DFT results

Within r²SCAN+rVV10 on rev-vdW-DF2 geometries, an ordered monolayer of the thiol C6H5F9S (R-SH → RS* + ½ H2, R = 1H,1H,2H,2H-perfluorohexyl) on bare W(110) (2.36 molecules per nm², 1 per cell) (remark: not checked against measurements) is found to have an energy change per molecule on reaction of the gas with the uncoated surface (negative if energy is released) of -3.15 eV and a φ (uncoated substrate) of 5.01 eV.